Computed values

a-InGaZnO$_4$ obtained at a quenching rate of 3 K ps⁻¹, Ga atom (bonded to 5 O; 3.48 Å from the defect) at an O vacancy (charge +2; the missing O was bonded to 1 In, 2 Ga and 1 Zn; nearest metals In at 2.2 Å, Zn at 2.4 Å, Ga at 2.5 Å, Ga at 2.8 Å and In at 3.1 Å) by LAK on r2SCAN geometries (remark: such values missed their lab check; a learned potential made the glass) -> ⁷¹Ga quadrupole coupling constant (C_Q) -14.6 MHz